{"formula": "sulvanite-type Cu₃TaSe₄", "xc": "r²SCAN", "remark": "signs depend on the cell's orientation", "piezoelectric polarisation per unit strain, e14 [C m⁻²]": -0.11}